When an Al atom occupying a Sr lattice site in tausonite (strontium titanium trioxide) is calculated with HSE06 hybrid DFT (remark: this method missed its lab check), the maximum stable charge state, q_max is 1 e and the minimum stable charge q_min is 0.00 e. When a metal with a share of the trapped electrons at an O vacancy holding one H (charge -1; with two electrons trapped on metals) in low-density amorphous structure of InGaZnO4 at 5.24 grams per cubic centimetre is calculated with HSE06 ΔSCF on r²SCAN geometries (remark: not checked against measurements; a learned potential made the glass; without the cell's charged background, about 0.2 eV higher per unit of positive charge; some sites may ionize in a larger cell; most sites are probably less stable than at charge +1), the Ga 2p ⟨ΔEb⟩ over 7 Ga sites (zero at the mean Ga binding energy of the film without defects) is -0.57 eV, the minimum Ga 2p core-level binding-energy shift over 7 Ga sites (relative to the Ga mean in the defect-free film) is -0.85 eV, the ΔBE(Ga 2p) relative to the Ga mean in the defect-free film (max of 7 Ga sites) is -0.01 eV, the Zn 2p ⟨ΔEb⟩ over 8 Zn sites (zero at the mean Zn binding energy of the film without defects) is 0.01 eV, the minimum Zn 2p core-level binding-energy shift over 8 Zn sites (relative to the Zn mean in the defect-free film) is -0.49 eV and the ΔBE(Zn 2p) relative to the Zn mean in the defect-free film (max of 8 Zn sites) is 0.61 eV. We ran HSE06-D3(BJ)//r²SCAN+rVV10 with a ωB97M-V cluster correction on the etch step (*Si)3Si• + CCl4(g) → (*Si)3SiCl + CCl3(g) (the dangling bond taking Cl from CCl4) on Si(111):H (1 H per top Si) (1.15 nm² supercell) (remark: not checked against measurements) and found that its energy of adsorption before reaction (negative = favourable) is -0.44 eV, its ΔE_rxn with reactants and products at infinite separation is -1.41 eV, its relative energy of the adsorbed product state (separated reactants = 0) is -1.72 eV and its energy required to desorb the volatile reaction product is 0.32 eV. When CrB-type scandium monosilicide (Fuchs–Sondheimer p = 0, no grain-boundary scattering, averaged over orientations) is calculated with RPBE + a Boltzmann size-effect model (remark: not checked against measurements; its bulk resistivity comes from a calculation that missed its lab check), the 295 K resistivity of a square nanowire, 5 nm × 5 nm cross-section is 90.9 μΩ·cm, the 295 K resistivity of a square nanowire, 10 nm × 10 nm cross-section is 60.2 μΩ·cm, the 295 K resistivity of a square nanowire, 20 nm × 20 nm cross-section is 44.9 μΩ·cm and the 295 K resistivity of a square nanowire, 50 nm × 50 nm cross-section is 36.3 μΩ·cm. We ran ωB97M-V/SMD//B3LYP-D4 on aqueous Si-O scission with H3PO4 as the etching species (Si(OSiH3)(OH)2-OH cluster for SiO2) (3 additional explicit H₂O, etchant at 1 mol L⁻¹, associative reaction path) (remark: this method missed its lab check) and found that its gas-phase ΔEel part of the activation Gibbs energy at 25 °C is -95.0 kJ mol⁻¹, its contribution of implicit solvation to the free energy of activation at 25 °C is 93.6 kJ mol⁻¹, its ZPE contribution to ΔG‡ at 25 °C is -1.3 kJ mol⁻¹, its thermal enthalpy contribution to ΔG‡ at 25 °C is -2.2 kJ mol⁻¹ and its entropy correction (-TΔS) to the Gibbs activation energy at 25 °C is 59.2 kJ mol⁻¹. When a Si dangling bond (backed by two Si and one O) with added OH near the interface of Al2O3 on Si(001) (depth 0.6 Å in the Si, lower (001) face against Al2O3, interface 2) is calculated with HSE06 hybrid DFT (remark: one site in one model; the site was built around H, so may be tight; a lower structure may be missing; the passivant also bonds to other atoms; not checked against measurements), the passivation reaction energy (negative if exothermic) exchanging atoms with O2 molecules and H2 molecules (Fermi level at mid-gap of Si) is -4.66 eV and the reaction energy ΔE of defect + H2O → passivated defect + 1/2 H2 (Fermi level at Si midgap, negative when exothermic) is -2.04 eV. When W at an interstitial site in hexagonal boron nitride (at the chemical-potential limit giving the lowest formation energy, Δμ(W) = 0 eV (elemental reference)) is calculated with r²SCAN+rVV10 with HSE06 band edges (remark: a lower state may be missing; not checked against measurements), the E_form at the VBM (q = +1) is 3.79 eV, the E_form at the VBM (q = 0) is 6.50 eV, the E_form at the VBM (q = -1) is 12.04 eV, the E_form at the VBM (q = -2) is 18.40 eV and the defect formation energy E^f for a mid-gap Fermi level is 6.50 eV. When interstitial H near the a-HfO2/a-SiO2 interface (3.8 Å inside a-HfO2 from interface 1, coordinated by 1 O (q = +1) or 3 Hf (q = -1)) is calculated with HSE06 hybrid DFT (remark: one site in one model; one charge is only metastable; this method missed its lab check; includes rebonding), the vertical trap level ET − EV(a-HfO2) for charge 0 → +1 is -0.03 eV, the reorganisation energy released in charge state +1 after vertical charge transition from 0 is 6.07 eV and the ΔQ (+1/0) is 4.7 amu^½ Å. We ran rev-vdW-DF2 on Rh(CO)2(acac) adsorbed on the (211) facet of Rh (acac: acetylacetonate) (remark: this method missed its lab check on binding energies; some starts fell apart, so it may be short-lived) and found that its ΔG of adsorption at 200 °C and a pressure of 10 Pa, harmonic adsorbate model is -2.76 eV, its ΔG of adsorption at 300 °C and a pressure of 10 Pa, harmonic adsorbate model is -2.46 eV and its ΔG of adsorption at 400 °C and a pressure of 10 Pa, harmonic adsorbate model is -2.18 eV. When an O atom (bonded to 4 In at 2.10 to 2.55 Å) in amorphous mixed oxide of indium, gallium and zinc in the atomic proportions 3:1:2 (no defects, quench #4) is calculated with HSE06 on r²SCAN geometries (remark: such values missed their lab check; a learned potential made the glass), the oxygen-17 quadrupolar coupling C_Q is 3.32 MHz. When the reaction RuCp2 → C10H9Ru* + H* (by C-H scission; RuCp2 = bis(cyclopentadienyl)ruthenium) on W(110) (clean surface) (1.13 nm² surface unit cell) is calculated with r²SCAN+rVV10 (remark: crowded by its periodic images), the q_Bader of the reacting W atom at the transition state is 0.26 e, the q_Bader of the reacting C atom at the transition state is -0.39 e and the q_Bader of the reacting H atom at the transition state is -0.15 e. When the reaction O-H* + Ru(dmbd)(CO)3 → O-Ru(CO)3(dmbd·H)* (Ru(dmbd)(CO)3 = tricarbonyl(2,3-dimethylbutadiene)ruthenium) on amorphous Al2O3 with 7.2 OH per nm² (1.11 nm² cell, gas at 10 Pa) is calculated with transition-state theory on ωB97M-V//r²SCAN+rVV10 (remark: r2SCAN+rVV10 missed its lab check on sticking probabilities; a lower path may exist; one patch of a glass that a learned potential made; the product can fall back, so it assumes a further step that takes 1 s; the slab has a lower form; with estimated vibrations), the log10(net TOF / s⁻¹) at 150 °C, without competing reactions is -12.2, the log10(net TOF / s⁻¹) at 250 °C, without competing reactions is -12.7, the log10(net TOF / s⁻¹) at 350 °C, without competing reactions is -13.0 and the log10(net TOF / s⁻¹) at 450 °C, without competing reactions is -13.2.